Calculations on the gas-phase oxygen transfer Ir(hfac)(CO) + N2O → IrO(hfac)(CO) + N2 (hfac: hexafluoroacetylacetonate) with transition-state theory with Eckart tunneling on ωB97M-V//ωB97X-D3(BJ) (remark: this method missed its lab check on rates; needs a change of spin, so may be far slower; overstated, as the saddle lies below the reactants; strong spin-orbit coupling is left out; a far lower saddle may exist) yield a log10 of the reaction probability per collision (100 °C, singlet path, high-pressure limit) of -3.6, a log10 of the reaction probability per collision (200 °C, singlet path, high-pressure limit) of -3.7, a log10 of the reaction probability per collision (300 °C, singlet path, high-pressure limit) of -3.7 and a log10 of the reaction probability per collision (400 °C, singlet path, high-pressure limit) of -3.7.
Calculations on the gas-phase reaction TaClF4 + HCl → TaCl2F3 + HF with transition-state theory with Eckart tunneling on ωB97M-V//ωB97X-D3(BJ) (remark: this method missed its lab check on rates) yield a log10 of the reaction probability per collision (100 °C, high-pressure limit) of -7.3, a log10 of the reaction probability per collision (200 °C, high-pressure limit) of -6.7, a log10 of the reaction probability per collision (300 °C, high-pressure limit) of -6.2 and a log10 of the reaction probability per collision (400 °C, high-pressure limit) of -5.9.
With transition-state theory with Eckart tunneling on ωB97M-V//ωB97X-D3(BJ), we obtain for the gas-phase ligand exchange GaH(C2H5)2 + SiH4 → GaH2(C2H5) + SiH3CH2CH3 (remark: not checked against measurements) a log10 of the reaction probability per collision (100 °C, high-pressure limit) of -21.0, a log10 of the reaction probability per collision (200 °C, high-pressure limit) of -17.6, a log10 of the reaction probability per collision (300 °C, high-pressure limit) of -15.4 and a log10 of the reaction probability per collision (400 °C, high-pressure limit) of -13.8.
With transition-state theory with Eckart tunneling on ωB97M-V//ωB97X-D3(BJ), we obtain for the gas-phase reaction Al(CH3O)(CH3)2 + CH3OH → Al(CH3O)2(CH3) + CH4 (remark: this method missed its lab check on rates; overstated, as the saddle lies below the reactants) a log10 of the reaction probability per collision (100 °C, high-pressure limit) of -3.7, a log10 of the reaction probability per collision (200 °C, high-pressure limit) of -4.1, a log10 of the reaction probability per collision (300 °C, high-pressure limit) of -4.3 and a log10 of the reaction probability per collision (400 °C, high-pressure limit) of -4.4.
With transition-state theory with Eckart tunneling on ωB97M-V//ωB97X-D3(BJ), we obtain for the gas-phase reaction between SiH(CH3)3 and NH2 yielding SiH(CH2)(CH3)2 and NH3 by abstraction a log10 of the reaction probability per collision (100 °C, high-pressure limit) of -7.7, a log10 of the reaction probability per collision (200 °C, high-pressure limit) of -7.0, a log10 of the reaction probability per collision (300 °C, high-pressure limit) of -6.5 and a log10 of the reaction probability per collision (400 °C, high-pressure limit) of -6.2.